Computed values

r²SCAN on r²SCAN+rVV10 geometries gives a surface O atom (bonded to H and Si, and to Sc of the adsorbate; 0.2 Å above the adsorbate-free surface's top heavy atom) beside intact adsorbed ScCp3 on α-cristobalite SiO$_2$(101) with 4.9 Q³ silanols/nm² (adsorbed at an areal density of 0.61/nm²) (remark: partly dissociated, with a bond stretched by over 18%) a Bader charge on O in the ground state of -1.50 e and a Bader charge of O with the core hole (hole charge included) of -1.05 e. DFT-r2SCAN predicts that aluminum-site bismuth in corundum (Al<sub>2</sub>O<sub>3</sub>) (defect charge of +2) has a mean Bader charge per atom for 3 O atoms lying 2.0 Å from the defect center of -1.41 e, a mean Bader charge per atom for 3 O atoms lying 2.1 Å from the defect center of -1.48 e, a net Bader charge of one aluminum atom located 2.9 Å from the centre of the defect of 2.50 e, a mean Bader charge per atom for 3 Al atoms lying 3.0 Å from the defect center of 2.51 e, a mean Bader charge per atom for 3 O atoms lying 3.2 Å from the defect center of -1.67 e and a mean Bader charge per atom for 2 Al atoms lying 3.3 Å from the defect center of 2.51 e. r²SCAN on r²SCAN+rVV10 geometries predicts that a surface O atom (bonded to 3 Hf, and to Hf of the adsorbate; 0.4 Å below the adsorbate-free surface's top heavy atom) beside intact adsorbed HfCp(NMe2)3 on clean (-111)-oriented monoclinic HfO$_2$ surface (adsorbed at an areal density of 0.76/nm²) has a Bader charge on O in the ground state of -1.37 e and a Bader charge of O with the core hole (hole charge included) of -0.83 e.